First-principles data

amorphous InGaZnO4 (cooled at 3 K/ps), O atom (bonded to 1 In and 2 Ga; 3.04 Å from the defect) at an O vacancy (charge 0; the missing O was bonded to 3 In; nearest metals In at 1.7 Å, In at 2.1 Å, In at 2.4 Å, Ga at 2.9 Å and Ga at 3.5 Å)
functional: DFT-r2SCAN
remark: such values missed their lab check; a learned potential made the glass
¹⁷O quadrupolar coupling constant C_Q: 2.50 MHz
quadrupolar asymmetry parameter ηQ: 0.14